{"compound": "HfO2/SiO2/Si(001)", "system": "Si atom (bonded to 1 O at 1.65 Å, 1 Br at 2.24 Å and 2 Si at 2.29 to 2.31 Å; bonded to the added Br; 0.8 Å into the Si from the Si/SiO2 interface at the channel's upper face) at a Si dangling bond (backed by two Si and one O) with added Br (charge 0; 0.2 Å into the Si from the Si/SiO2 interface at the channel's upper face) in a stack", "method": "PBEsol ΔSCF on HSE06 geometries", "remark": "atoms' shifts narrowly missed their lab check; one small model of the interface; the frozen core made Si's shifts 12% too large in test molecules", "Si 2p BE shift vs. the same atom without the defect [eV]": 0.57, "initial-state contribution to the Si 2p core-level shift relative to the same atom without the defect [eV]": 0.70, "screening part of the defect-induced Si 2p core-level shift (same atom, with vs. without the defect) [eV]": -0.13}
{"compound": "model structure 3 for the SiO2-on-Si(001) system", "system": "Si atom (bonded to 3 Si at 2.34 to 2.35 Å; 0.0 Å from the defect's centre; 0.7 Å into the Si from the interface) at a Si dangling bond (backed by three Si, a model of the Pb1 centre) (charge -1; 0.7 Å into the Si from the interface) in a stack", "method": "HSE06 ΔSCF", "remark": "atoms' shifts narrowly missed their lab check; one small model of the interface; the frozen core made Si's shifts 12% too large in test molecules", "Si 2p XPS chemical shift from the mean binding energy inside the defect-free silicon [eV]": -1.70}
{"compound": "diamond cubic Si", "space_group": "Fd-3m, cubic", "system": "C_Si-F_i, charge +1, atom: Si with 1 F at 1.74 Å, 1 C at 1.93 Å and 2 Si at 2.38 Å, 1.7 Å from the defect", "method": "HSE06 ΔSCF on r2SCAN geometries", "remark": "such values missed their lab check; one k-point can split like atoms by about 0.3 eV; the frozen core may make Si's shifts 10 to 20% too large", "Si 2p BE shift vs. pristine crystal [eV]": 2.29}
{"compound": "SiO2 (nitrided) on SiC (4H polytype, polar planes)", "system": "Si atom (bonded to 4 C at 1.88 to 1.91 Å; 4.7 Å from the defect's centre; 6.4 Å into the 4H-SiC from the interface at the C face (000-1) of 4H-SiC) at interstitial H (charge +1; 4.5 Å into the 4H-SiC from the interface at the Si face (0001) of 4H-SiC) in a stack", "method": "PBEsol ΔSCF on HSE06 geometries", "remark": "atoms' shifts narrowly missed their lab check; one small model of the interface; the frozen core made Si's shifts 12% too large in test molecules", "Si 2p binding energy shift with respect to the average in the interior of defect-free 4H-SiC [eV]": 0.30, "Si 2p core-level shift in the initial-state approximation, relative to the average for atoms inside the 4H-SiC in the absence of the defect [eV]": 0.32, "screening contribution to the Si 2p binding-energy shift, referenced to the average peak position inside the 4H-SiC without the defect [eV]": -0.02}